First-principles data

| Compound | Space group | Case | experiment | Method | Result |
|---|---|---|---|---|---|
| Co4Al3Si | P4/mmm | - | - | PBEsol+SOC | total magnetic moment per atom 0.1 Bohr magnetons per atom |
| AgAlSe2 | P3m1 | - | - | MVS | directionally averaged hole effective mass (harmonic mean) 0.587 m0 |
| P2PbPd7 | I4/mmm | biaxial ε∥ = +1.2%, (001) plane | - | r²SCAN | strain energy per atom 3.806 meV/atom; ⟨σ∥⟩ (tension positive) 3.133 GPa |
| Al3N2Sb | Immm | - | - | PBEsol+D3 | calculated bandgap energy 0.0 eV |
| AsMnRu2 | P4/mmm | spiral magnetic structure, 120° turn angle | - | rVV10 | calculated bandgap energy 0.0 eV |
| BiBr6CdRb | P312 | - | - | PET-OMAD-S (machine-learned potential) | B0 11 GPa |
| CoSiTi | Pnma | at a pressure of 8 GPa | - | DFT-LDA | electronic density of states near the Fermi level (within about 0.4 eV) 0.745 states/eV per atom |
| MgN4Sn3 | Pm-3m | - | - | PET-OMat-S (machine-learned potential) | frequency of the lowest Γ-point optical mode (negative values denote imaginary frequencies) 96.89 1/cm |
| CInNb2 MAX phase | - | - | - | GGA-PBEsol | mean atomic volume 15 A^3/atom |
| AgPd3Sc2 | P4mm | biaxial ε∥ = -2%, (001) plane | - | HLE17 | electronic density of states near the Fermi level (within about 0.2 eV) 0.592 states/eV per atom |
| CoGaNi2 | P4/mmm | - | - | MACE-MPA-0 (machine-learned potential) | frequency of the lowest Γ-point optical mode (negative values denote imaginary frequencies) 147.7 1/cm |
| NaCl-type AsPu | - | - | saturation moment per atom = 0.175 μB | r²SCAN | total magnetic moment per atom 2.5 Bohr magnetons per atom |